Simulation summary

* hexagonal Mg₆CdIn (space group P6̄m2, #187): PET-OMat-S (machine-learned potential) energy relative to the composition-weighted average of Mg₃Cd and Mg₃In in their P63/mmc forms 4.133 meV atom⁻¹